First-principles data

| compound | functional | remark | valence band offset (film relative to the substrate) [eV] | conduction band offset (film relative to the substrate) [eV] | observed |
|---|---|---|---|---|---|
| Bi2Se3O10(100) [C2/c]/ZrO2(110) [Pca21] | r2SCAN+rVV10 with HSE06 band edges | - | -1.16 | -1.97 | - |
| GdGaO3(100) [Pnma]/Si(110) [Fd-3m], fit 2 | r2SCAN+rVV10 with HSE06 band edges | 4f levels left out | -3.55 | 1.16 | - |
| AlAs(110) [F-43m]/CuAlSe2(110) [I-42d] | r2SCAN+rVV10 with HSE06 band edges | - | 0.262 | -0.0682 | - |
| CaWO4(001) [I41/a]/Sb2S3(100) [Pnma] | r2SCAN+rVV10 with HSE06 band edges | - | -2.68 | 1.11 | - |
| F-43m SiGe(110) on C2/m Zn2V2O7(021) | r2SCAN+rVV10 with HSE06 band edges | - | 3.19 | 0.752 | - |
| KF(100) [Fm-3m]/CuInS2(110) [I-42d] | r2SCAN+rVV10 with HSE06 band edges | - | -4.92 | 2.29 | - |
| KMgF3(110) [Pm-3m]/La2TiO5(001) [Pnma] | r2SCAN+rVV10 with HSE06 band edges | - | -3.36 | 1.34 | - |
| GaN(10-10) [P63mc]/HfO2(111) [Fm-3m] | r2SCAN+rVV10 with HSE06 band edges | - | 1.48 | -0.752 | the interface of GaN with HfO2: valence band offset = 0.5 eV (GaN's edge is the higher, ALD film, XPS), conduction band offset = 1 eV (HfO2's edge is the higher, plasma-enhanced ALD film, in situ XPS/UPS) |
| Al2O3(0001) [R-3c]/CsO(011) [Immm] | r2SCAN+rVV10 with HSE06 band edges | - | -2.91 | 2.05 | - |
| AlP(110) [F-43m]/AlGaN2(100) [Pmc21] [wurtzite (11-20)] | r2SCAN+rVV10 with HSE06 band edges | - | 1.07 | -1.06 | - |
| I4/mmm Ba4As2O(001) on R-3m Bi2GeTe4(0001) | r2SCAN+rVV10 with HSE06 band edges | - | 0.411 | 1.20 | - |
| RbH(100) [Fm-3m]/ZrOS(100) [P213] | r2SCAN+rVV10 with HSE06 band edges | - | 0.193 | 0.613 | - |